Simulation summary

At the PBEsol level, the (010) surface of PdIn2 [Fddd] (9.8 Å film) shows a work function of 4.2 eV. According to rVV10, a neutral Ta-on-Mo antisite defect in TaMo2VS8 [Imm2] (24-atom cell, from the pure elements) (remark: doubtful: the cell isn't fully relaxed) has a formation energy of -0.5 eV. At the MACE-MPA-0 (machine-learned potential) level, a (100) slab of Ni4Co [C2/m] (10.6 Å film) shows a surface energy of 2.8 J/m2. At the r2SCAN level, a neutral I vacancy (4-fold site) in AgYNa2I6 [R3] (30-atom cell, from the pure elements) shows a formation energy of 3.2 eV. At the EAM (force field) level, CuTa5 [C2/m] (remark: doubtful: it relaxed to a cell whose proportions differ from the given one's by over 8%; without LO-TO splitting) shows a highest zone-center phonon of 190 cm-1. According to optPBE-vdW, a neutral Al vacancy (site 1 of 2) in ordered CoGa0.25Al0.75 [Pmmm] (32-atom cell, from the pure elements) has a formation energy of 2.9 eV. According to HSE06, a neutral Nb-on-Pt antisite defect (site 2 of 4) in Pt9NbZr2 [P4/mmm] (24-atom cell, from the pure elements) (remark: doubtful: it includes the strain energy of another functional's geometry) has a formation energy of 1.5 eV. According to r2SCAN, the (100) surface of Ti2Ru [I4/mmm] (7.6 Å film) has a mean distance to the nearest neighbour of 2.560 Å, a distance between the film's outermost nuclei of 5.941 Å and a shortest distance between two atoms of 2.510 Å.